Calculated properties

Within r2SCAN, Sr3Mn2O6 (I4/mmm) is found to have a magnetic moment per atom of 0.0 μB per atom. The (01-11) surface of Ti2V4O9 (P-3c1) was studied in r²SCAN+U+rVV10, where its specific surface energy equals 1.9 J m⁻². Within r2SCAN, the Ta2Be17(10-11) surface (R-3m) is found to have a specific surface energy of 2.7 J m⁻². Within r²SCAN+rVV10, the MgZn3Se4(103) surface (I-42m) is found to have a specific surface energy of 0.7 J m⁻².